Calculated properties

Calculations on Ge3Si13 (P1) with DFT-r2SCAN yield a max. polar LO freq. of 507 cm-1.
Calculations on Ti3MgLa2Ca2O12 (P1, #1) with DFT-r2SCAN yield a max. polar LO freq. of 774 cm-1.
With DFT-r2SCAN, we obtain for Rb2Mo3O10 (C2/c) a max. polar LO freq. of 986 cm-1.
Calculations on Cr2CuO6 (P-1, #2) with r2SCAN+U and HSE06 yield a max. polar LO freq. of 1004 cm-1.
With r2SCAN and r2SCAN+rVV10, we obtain for BiAgBaSe3 (P21/m, #11) a max. polar LO freq. of 181 cm-1.
Calculations on AgCaSb (Pnma, #62) with DFT-r2SCAN yield a max. polar LO freq. of 211 cm-1.
Calculations on IrSnSr2O6 (P21/c, #14) with r2SCAN and HSE06 yield a max. polar LO freq. of 739 cm-1.
Calculations on Rb2S2 (P-62m) with r2SCAN and r2SCAN+rVV10 yield a max. polar LO freq. of 192 cm-1.
With DFT-r2SCAN, we obtain for Ca3C3Se (P-6m2, #187) a max. polar LO freq. of 1778 cm-1.
With DFT-r2SCAN, we obtain for beta-cadmium uranate a max. polar LO freq. of 795 cm-1.
With DFT-r2SCAN, we obtain for Cu2BaO4 (I41/a, #88) a max. polar LO freq. of 676 cm-1.
With DFT-r2SCAN, we obtain for CaGeS3O12 (R3c, #161) a max. polar LO freq. of 1354 cm-1.
With r2SCAN+U and HSE06, we obtain for V2Ga2O7 (C2/c, #15) a max. polar LO freq. of 958 cm-1.
Calculations on MnCa3O4 (C2/m, #12) with r2SCAN+U and HSE06 yield a max. polar LO freq. of 580 cm-1.
With r2SCAN+U, we obtain for LaCoTeO6 (P312) a max. polar LO freq. of 731 cm-1.
Calculations on In2AlAsSe3 (Cm) with r2SCAN and r2SCAN+rVV10 yield a max. polar LO freq. of 429 cm-1.
Calculations on Ag2CdSiTe3Se (Cm) with r2SCAN and r2SCAN+rVV10 yield a max. polar LO freq. of 390 cm-1.
With DFT-r2SCAN, we obtain for Ca4SbPO (I4mm) a max. polar LO freq. of 436 cm-1.
With r2SCAN and HSE06, we obtain for Gd2Si4CN6 (P21/c) a max. polar LO freq. of 1035 cm-1.
With DFT-r2SCAN, we obtain for InAlTeO6 (P-31c) a max. polar LO freq. of 786 cm-1.
Calculations on In2Na2SiS6 (Cc, #9) with DFT-r2SCAN yield a max. polar LO freq. of 556 cm-1.
Calculations on BaMnS2O8 (R-3, #148) with r2SCAN+U and HSE06 yield a max. polar LO freq. of 1198 cm-1.
Calculations on Y3CuSiS7 (P63) with DFT-r2SCAN yield a max. polar LO freq. of 573 cm-1.
With DFT-r2SCAN, we obtain for Sn2Al2S5 (Pna21, #33) a max. polar LO freq. of 483 cm-1.